DFT results

GLLB-SC predicts that SnZnLi₂Se₄ (space group I4̄, tetragonal) ((001) in-plane biaxial strain of +2%, no out-of-plane cell relaxation) has an effective mass of electrons of 0.32 m0.
DFT (PBEsol) predicts that SnGe₂ (space group P6/mmm, hexagonal) has a compression modulus of 67 GPa.
DFT-LDA predicts that Mo₃WS₄Te₄ (space group Pm, monoclinic) ((001) in-plane biaxial strain of +1.5%, no out-of-plane cell relaxation) has a DOS near EF (about ±0.4 eV) of 0.374 states/eV per atom.
DFT (PBEsol) predicts that Sn₂Au₃Ni₃ (space group Pmm2, orthorhombic) has a cell volume per atom of 16 Å³ per atom.
DFT-LDA gives Sn5C4Ge (space group R3m) a cell volume per atom of 18 Å³ per atom.
AM05 gives Ti₂N₂O (space group Cmc2₁, orthorhombic) ((010) in-plane biaxial strain of +1.5%, no out-of-plane cell relaxation) (remark: doubtful) a hole effective mass mh* harmonically averaged over directions of 1.726 m0.
DFT (PBEsol) gives VPF (space group Cmmm, orthorhombic) (remark: not the ground state) a density of 3.943 g/cm3, a mean NN distance of 2.117 Å, an a-axis length of 6.903 Å, a b-axis length of 8.461 Å, a lattice parameter c of 2.911 Å and an average distance from the V site to its first coordination shell of 2.026 Å.
SCAN gives ZrPbSr₂O₆ (space group Fm3̄m, cubic) an effective mass of electrons of 0.37 m0.
DFT (PBEsol) gives FeOsSb₃As (space group Pm, monoclinic) (remark: doubtful) a DOS near EF (about ±0.2 eV) of 0.304 states/eV per atom.
PET-OMat-S (machine-learned potential) gives AgCuAu2Sn2 (space group Immm) (+0.75% uniaxial strain along [001]) a cell volume per atom of 20 Å³ per atom.
DFT (PBE) gives NbNaS₂ (space group P6₃/mmc, hexagonal) a compression modulus of 77 GPa.
As measured, unstrained CoO (NaCl type) has an ordered moment of 3.8 μB (for Co, low temperature, type 2 structure, moment 11.5 deg from [001], neutron diffraction). WC predicts that CoO (space group R3m) (-3% biaxial strain in the (0001) plane) (remark: doubtful: the cells may differ in a second way, such as a distortion that only some of them made, so their differences needn't come from the stated change) has a largest on-site spin moment of 1.959 Bohr magnetons.